DFT results

Task: estimate the TM result for Ti2MoC2Si in P63mc.
Answer: density of states within about 0.4 eV of the Fermi level 0.361 states/eV per atom

Task: estimate the SCAN result for a neutral Mg antisite on the Pt site (Mg_Pt) (next to 4 Mo and 8 Pt) in MgMoPt6 in P4/mmm (32-atom host supercell).
Answer: density of states within about 0.4 eV of the Fermi level 0.591 states/eV per atom

Q: What does DFT (LDA) give for MoRu5 in P-6m2?
A: The density of states within about 0.4 eV of the Fermi level is 0.927 states/eV per atom.

Task: estimate the HSE12s result for a neutral missing Sr atom (v_Sr) in Sr2CoCuP2 in P-6m2 (24-atom host supercell).
Answer: density of states within about 0.4 eV of the Fermi level 0.176 states/eV per atom, spin polarisation near the Fermi level 18.39 % and largest spin moment on one atom 1.849 μB

Task: estimate the SCAN+rVV10 result for Ta substituting for Hf (9-fold site) in Hf3CuGa3 in C2/m (16.7% Ta).
Answer: density of states within about 0.4 eV of the Fermi level 0.526 states/eV per atom

Task: estimate the PBEsol+D3(BJ) result for Mg7CuSi4 in P-1 (close pair).
Answer: density of states within about 0.4 eV of the Fermi level 0.278 states/eV per atom

Q: What does DFT (r2SCAN) give for Zr3TaMn8 in Cm (remark: doubtful)?
A: The density of states within about 0.4 eV of the Fermi level is 0.952 states/eV per atom, the spin polarisation near the Fermi level is -9.58 % and the largest spin moment on one atom is 3.148 μB.

Q: What does HISS give for a neutral Au antisite on the Zr site (Au_Zr) (14-fold site) in Zr3AuC in Cmcm (30-atom host supercell)?
A: The density of states within about 0.4 eV of the Fermi level is 0.461 states/eV per atom.